Simulation summary

formula, space group, functional, remark, net magnetization [Bohr magnetons per atom]
orthorhombic Ca₂Co₂AgAuGe₄, C222, HSE12s, not the ground state, 0.4